First-principles data

* amorphous In-Ga-Zn oxide (In:Ga:Zn = 2:1:3), O atom (of a hydroxyl; neighbours In at 2.20 Å (which has 5 O), Zn at 2.26 Å (5 O), In at 2.40 Å (6 O); H at 1.005 Å; 1.0 Å from the defect) at interstitial H (charge +1; as a hydroxyl; nearest metals In at 2.5 Å, In at 2.6 Å, Ga at 2.6 Å, Zn at 2.7 Å and In at 2.7 Å): r2SCAN with a full core hole (remark: such values missed their lab check; a learned potential made the glass) change in oxygen K-edge X-ray absorption onset energy from that of the same atom without the defect 1.81 eV, centre-of-gravity shift of the O K-edge absorption spectrum with respect to the same atom in the defect-free cell 1.03 eV
* amorphous In-Ga-Zn oxide (In:Ga:Zn = 3:2:1), O atom (neighbours Ga at 1.81 Å (which has 4 O), In at 2.14 Å (6 O), In at 2.21 Å (5 O); 3.12 Å from the defect) at an O vacancy (charge 0; the missing O was bonded to 1 In, 1 Ga and 2 Zn; nearest metals Ga at 1.7 Å, Zn at 2.0 Å, In at 2.4 Å, Zn at 2.5 Å and Ga at 3.2 Å): r2SCAN with half a core hole (remark: such values missed their lab check; a learned potential made the glass) change in oxygen K-edge X-ray absorption onset energy from that of the same atom without the defect -0.64 eV, centre-of-gravity shift of the O K-edge absorption spectrum with respect to the same atom in the defect-free cell 0.10 eV